Computed values

SrCaZnSbP in Cmc21 | r2SCAN+rVV10 | spontaneous electric polarisation (Ps) 36.2 μC cm⁻² | upper bound on the polarization switching barrier 116 meV/atom | potential-well depth of the polar phase (upper limit) 80.8 meV/atom | upper limit of the intrinsic coercive field 56.5 MV/cm | energy of the nonpolar reference structure relative to the polar phase 80.8 meV/atom
AgCdAlTe3 in Cm, monoclinic | r2SCAN+rVV10 and r2SCAN | elastic tensor component C46 -4.8 GPa
BeCN2 in I-4m2, tetragonal, conduction-band electrons | r2SCAN+SOC | Seebeck coefficient at 600 K and a carrier concentration of 1e+18 cm⁻³ -654 μV K⁻¹ | Seebeck coefficient at 600 K and a carrier concentration of 1e+19 cm⁻³ -457 μV K⁻¹ | Seebeck coefficient at 600 K and a carrier concentration of 1e+20 cm⁻³ -264 μV K⁻¹ | Seebeck coefficient at 600 K and a carrier concentration of 1e+21 cm⁻³ -116 μV K⁻¹
Ag2(NH3)4SO4 in P-421c, tetragonal | HSE06 | high-frequency dielectric constant 2.69 | real part of the refractive index 1.64 | optical birefringence 0.102 | below-gap reflectance 0.059 | high-frequency polarizability α∞ 18.8 Å³ per formula unit [expt.: refractive index 1.6899 (single crystal, along c, 293 K)]